substitutional F at the O site in a-InGaZnO with In:Ga:Zn = 2:1:1, O site originally coordinated by Zn (1.98 Å) and three In (2.07, 2.15 and 2.28 Å)
functional: HSE06 (relaxed in HSE06)
remark: a learned potential made the glass; not checked against measurements; one site in one model
Fermi level, counted upwards from the conduction band minimum, at which the ion takes two electrons and parts into a neutral O vacancy and a distant ion (charge +1): 0.47 eV

F on O's site in amorphous In-Zn oxide (In:Zn = 2:1), at an O site originally bonded to Zn at 1.98 Å, In at 2.12 Å, In at 2.12 Å, In at 2.59 Å
functional: r2SCAN
remark: a learned potential made the glass; not checked against measurements; one site in one model
Fermi level, counted upwards from the conduction band minimum, at which the ion takes two electrons and parts into a neutral O vacancy and a distant ion (charge +1): 1.53 eV

substitutional Cl at the O site in amorphous InGaZnO4 quenched at 270 K/ps, at the oxygen site bound to zinc at 1.87 and 1.98 Å and to indium at 2.08 and 2.22 Å prior to defect formation
functional: HSE06
remark: a learned potential made the glass; not checked against measurements; one site in one model; includes a lasting rearrangement of the glass
Fermi level, counted upwards from the conduction band minimum, at which the ion takes two electrons and parts into a neutral O vacancy and a distant ion (charge +1): 0.52 eV

chlorine substituting for oxygen in amorphous indium zinc oxide with In:Zn = 1:3, site-averaged value
functional: HSE06 (relaxed in HSE06)
remark: a learned potential made the glass; not checked against measurements; some of the neutral vacancies are shallow in r2SCAN, and may ionise in a larger cell
Fermi level, counted upwards from the conduction band minimum, at which the ion takes two electrons and parts into a neutral O vacancy and a distant ion (charge +1): 0.78 eV

fluorine substituting for oxygen in amorphous indium gallium oxide with In:Ga = 1:5, O site, first coordination shell in the undefected structure: 3 Ga at 1.84, 1.84, 1.92 Å
functional: DD-PBE0
remark: a learned potential made the glass; not checked against measurements; one site in one model; it settled at another place or with other bonds; includes a lasting rearrangement of the glass
Fermi level, counted upwards from the conduction band minimum, at which the ion takes two electrons and parts into a neutral O vacancy and a distant ion (charge +1): -0.11 eV

substitutional F at the O site in a-InGaZnO with In:Ga:Zn = 3:2:1, O site, first coordination shell in the undefected structure: 3 In at 2.08, 2.13, 2.27 Å
functional: r2SCAN
remark: a learned potential made the glass; not checked against measurements; one site in one model
Fermi level, counted upwards from the conduction band minimum, at which the ion takes two electrons and parts into a neutral O vacancy and a distant ion (charge +1): 0.82 eV

substitutional F at the O site in a-InGaZnO with In:Ga:Zn = 1:4:1, O site, first coordination shell in the undefected structure: 3 Ga at 1.80, 1.81, 2.03 Å
functional: r2SCAN
remark: a learned potential made the glass; not checked against measurements; one site in one model
Fermi level, counted upwards from the conduction band minimum, at which the ion takes two electrons and parts into a neutral O vacancy and a distant ion (charge +1): 0.08 eV

fluorine substituting for oxygen in amorphous indium gallium oxide with In:Ga = 1:2, at an O site originally bonded to Ga at 1.79 Å, Ga at 1.83 Å
functional: HSE06
remark: a learned potential made the glass; not checked against measurements; one site in one model; a lower form exists
Fermi level, counted upwards from the conduction band minimum, at which the ion takes two electrons and parts into a neutral O vacancy and a distant ion (charge +1): -0.15 eV

fluorine substituting for oxygen in amorphous indium zinc oxide with In:Zn = 1:5, O site originally coordinated by four Zn atoms at 1.96, 1.99, 2.01 and 2.09 Å
functional: r2SCAN
remark: a learned potential made the glass; not checked against measurements; one site in one model; includes a lasting rearrangement of the glass
Fermi level, counted upwards from the conduction band minimum, at which the ion takes two electrons and parts into a neutral O vacancy and a distant ion (charge +1): 1.15 eV

F on O's site in amorphous In-Ga-Zn oxide (In:Ga:Zn = 2:1:3), at an O site originally bonded to Zn at 1.98 Å, Zn at 2.02 Å, In at 2.07 Å, In at 2.23 Å
functional: HSE06
remark: a learned potential made the glass; not checked against measurements; one site in one model
Fermi level, counted upwards from the conduction band minimum, at which the ion takes two electrons and parts into a neutral O vacancy and a distant ion (charge +1): 0.34 eV

substitutional F at the O site in a-InGaZnO with In:Ga:Zn = 2:3:1, site: O, original bonds: O–Ga 1.86 Å, O–Ga 1.87 Å, O–In 2.30 Å
functional: HSE06
remark: a learned potential made the glass; not checked against measurements; one site in one model; includes a lasting rearrangement of the glass
Fermi level, counted upwards from the conduction band minimum, at which the ion takes two electrons and parts into a neutral O vacancy and a distant ion (charge +1): 0.63 eV

Cl on O's site in amorphous Ga-Zn oxide (Ga:Zn = 5:1), at an O site originally bonded to Ga at 1.85 Å, Ga at 1.85 Å, Ga at 1.89 Å
functional: HISS
remark: a learned potential made the glass; not checked against measurements; one site in one model; a lower form of another sort isn't counted
Fermi level, counted upwards from the conduction band minimum, at which the ion takes two electrons and parts into a neutral O vacancy and a distant ion (charge +1): -1.04 eV